| compound | space group | system | functional | energy relative to the unstrained cell [meV/atom] | mean in-plane stress, positive in tension [GPa] |
|---|---|---|---|---|---|
| TaWGe$_2$Si$_2$ | C2/m | (010) biaxial strain, ε$_∥$ = +3%, ε$_⊥$ = 0 | DFT (PBEsol) | 33.66 | 11.77 |